Cr2FePt9 [P4/mmm] by r²SCAN+rVV10 → computed band gap 0.0 eV